Calculations on a (1 0 0)-oriented surface of cubic zirconium nitride with r²SCAN yield a surface energy γ of 1.59 J/m2.
Calculations on a (1 1 -2)-oriented surface of monoclinic TaW4 (C2/m) with r²SCAN yield a surface energy γ of 3.37 J/m2.